DFT results

Cl1 Hf1 Se2 Tl1 (space group P2_1/m, #11)
functional: r²SCAN+rVV10
remark: doubtful
m_e*: 0.72 m_e

Ba4SbAsH2 (space group Imma)
functional: mBEEF
m_e*: 0.31 m_e

Cd1 Cu2 S2 Si1 Te2 (space group Fmm2, #42)
functional: r2SCAN meta-GGA
m_e*: 0.19 m_e

Ag1 Cs1 K1 Sb1 (space group Ama2, #40)
functional: GGA-PBEsol
m_e*: 0.63 m_e